MgNi2F6 in P42/mnm
functional: HSE06
computed direct band gap: 6.53 eV

orthorhombic Ta3C2 in Immm, (010) slab, slab: large
functional: RPBE
CO adsorption energy using the revised PBE functional of Hammer, Hansen and Nørskov: -3.68 eV

rhombohedral ZrTi2C2 in R-3m
functional: r²SCAN
computed bandgap: 0.00 eV

tetragonal Ru5Ir4 in I4/mmm, (301) slab
functional: r²SCAN
r2SCAN-calculated energy of nondissociative adsorption of N2: -0.66 eV

Zr3TiCu2 in P4mm
functional: r²SCAN
equilibrium crystal shape (ECS) elongation: 1
flatness of the Wulff construction: 1.107
fraction of the Wulff shape covered by the predominant {hkl} family: 42 %
area-averaged γ of the equilibrium crystal shape (ECS): 1.87 J m-2
E_f of a 5 nm nanoparticle: 0.157 eV atom⁻¹
sphericity of the Wulff shape: 0.96

monoclinic BaSb2 in P21/m
functional: HSE06
computed bandgap: 0.00 eV

triclinic TiZn16Ge15As8P24 in P1
functional: r2SCANh
computed SOC-corrected band gap: 1.37 eV
density ρ: 4.46 g cm⁻³
decomposition energy (negative if stable): 26 meV/atom

orthorhombic germanium(II) sulfide, Au atom occupying a Ge lattice site
functional: the study of a defect (r2SCAN+rVV10, against HSE06's band edges)
formation energy of the defect with the Fermi level at mid-gap, under growth conditions that favour it: 0.85 eV

cubic LaY3O6 in Ia-3, Br interstitial defect
functional: the study of a defect (r2SCAN, against HSE06's band edges)
formation energy of the defect with the Fermi level at mid-gap, under growth conditions that favour it: 4.32 eV
energy to form the interstitial from its elemental reservoir at a mid-gap Fermi level: 3.00 eV

C15b GdMgNi4
functional: r²SCAN
maximum magnetic moment on an individual atom: 7.10 Bohr magnetons
magnetization: 0.88 T
unsigned degree of spin polarisation at E_F: 53 %

tetragonal Ag3SnTe4 in I-42m, neutral vacant Ag site, Ag-rich
functional: r2SCAN+rVV10
E_f: 0.74 eV

tetragonal Zr2Pt in I4/mcm, (310) slab
functional: r²SCAN
WF: 3.78 eV

monoclinic HfZr4N4 in C2/m
functional: r²SCAN
density ρ: 8.29 g cm⁻³
decomposition energy (negative if stable): 27 meV/atom
E_coh per atom: 7.11 eV atom⁻¹
DOS at the Fermi level: 0.40 per eV per atom

monoclinic Sm3Mg7Ga4 in C2/m
functional: r²SCAN
G: 39 GPa
E-modulus: 96 GPa

CdI2-type silicon(IV) sulfide in P-3m1
functional: rev-vdW-DF2
computed bandgap: 1.32 eV

trigonal NaCrTe2 in P-3m1
functional: r²SCAN
G: 25 GPa
E-modulus: 61 GPa

triclinic dicalcium diarsenate in P-1
functional: r²SCAN
net magnetic moment μ: 0.00 Bohr magnetons per atom

triclinic Zn6VO4(PO4)3 in P1, W atom occupying a vanadium lattice site
functional: the study of a defect (r2SCAN, against HSE06's band edges, with one trapped carrier's self-interaction removed)
formation energy of the defect with the Fermi level at mid-gap, under growth conditions that favour it: 0.50 eV

monoclinic La7Cu16ScO32 in C2
functional: HSE06
computed bandgap: 2.09 eV

tetragonal CuIn2Se4 in I-4, (101) slab
functional: r2SCAN+rVV10
surface energy per unit area: 0.51 J m-2

D019 ZrNi3 in P63/mmc
functional: PBEsol
compression modulus: 193 GPa

chalcopyrite BeSnP2
functional: an optimally tuned hybrid with spin-orbit coupling
computed bandgap: 1.66 eV

Ca2Au6Ge3 in P-62m
functional: r²SCAN
G: 17 GPa
E-modulus: 48 GPa

tetragonal Th2MgGe2 in P4/mbm, (201) slab
functional: r²SCAN
surface energy per unit area: 1.18 J m-2

ZnGeAsP in Cc
functional: HSE06
computed direct band gap: 1.68 eV
computed SOC-corrected band gap: 1.56 eV

monoclinic Ag3Au7 in C2/m
functional: RPBE
RPBE-calculated hydrogen adsorption energy ΔE_H*: 0.238 eV
CO adsorption energy using the revised PBE functional of Hammer, Hansen and Nørskov: -0.04 eV
energy of adsorption of H minus that of CO using the Hammer–Hansen–Nørskov revised PBE (RPBE) functional: 0.28 eV

trigonal Gd2ZrN3 in P-3m1
functional: r²SCAN
formation enthalpy: -1.85 eV atom⁻¹

rhombohedral Ba3W2O9 in R-3c, (01-12) slab
functional: r²SCAN
EA (semi-local DFT): 2.30 eV
VBM depth below vacuum (semi-local functional): 6.33 eV

Bi3SbTe6 in R3m, neutral Te vacancy, Te-rich
functional: r2SCAN+rVV10
E_f: 1.68 eV

monoclinic Ni2GaAs in P21/c, neutral vacant Ga site
functional: r²SCAN
change in net magnetic moment per vacancy: 0.00 Bohr magnetons

sarcopside iron(II) orthophosphate
functional: HSE06
remark: the magnetic order is undecided
net magnetic moment μ: 0.31 Bohr magnetons per atom

Sm2Mn12P7 in P-6
functional: r²SCAN
mean atomic volume: 14.5 Å³ per atom